crystal, space group, theory, result
Hf6C2N3, P-31m, r2SCAN meta-GGA, minimum hafnium–carbon bond distance d_min 2.25 Å; minimum hafnium–nitrogen bond distance d_min 2.29 Å
Pt2RhY, P4/mmm, r2SCAN meta-GGA, ΔH_f -0.9 eV per atom